LaYCu₂Se₄ (P3̄m1) by SevenNet-0 (machine-learned potential) → energy of formation -1.11 eV per atom
Ca2Rh (I4/mmm) by optB88-vdW → energy of formation -0.41 eV per atom
θ-Al₂Cu (I4/mcm) by vdW-DF-C09 → energy of formation -0.16 eV per atom [lab value: formation enthalpy -9.75 kcal/mol (298 K)]
Li₂ZrF₆ (P3̄1m) by RPA@r²SCAN → energy of formation -3.59 eV per atom
BaPbCl4 (P4/mmm) by optB88-vdW → energy of formation -2.14 eV per atom
Sr₃Sc₄O₉ (R3̄) by MACE-MPA-0 (machine-learned potential) → energy of formation -3.39 eV per atom
ordered Ga₀.₈In₀.₂Sb (Imm2) by DFT-LDA → energy of formation -0.10 eV per atom
NaZn2GaO4 (I-42m) by HSE → energy of formation -1.71 eV per atom
NaAcSeTe (R3m) by r²SCAN+D3(BJ) (remark: doubtful: it includes the strain energy of another functional's geometry) → energy of formation -1.84 eV per atom
PbZn₃SSe₃ (Pmm2) by PET-OMat-S (machine-learned potential) → energy of formation -0.59 eV per atom
La₂Au₃Cu (Pmm2) by MACE-MPA-0 (machine-learned potential) → energy of formation -0.71 eV per atom
CoNi₃Al₈ (Pm3̄m) by r²SCAN → energy of formation -0.39 eV per atom
FeCd₃Se₄ (P4̄2m) by GGA-PBEsol → energy of formation -0.38 eV per atom
CaScCu₂Sn₂ (P3̄m1) by MACE-MPA-0 (machine-learned potential) → energy of formation -0.49 eV per atom
Nb₂WTaC₄ (Cm) by PET-OMat-S (machine-learned potential) → energy of formation -0.19 eV per atom
TaCu (Cmcm) by r²SCAN → energy of formation 0.12 eV per atom